* TiTaCu2 (Pmmm, #47): DFT (LDA) energy of formation 0.0 eV/atom
* RbSnH2 (C2): DFT-PBEsol static permittivity 6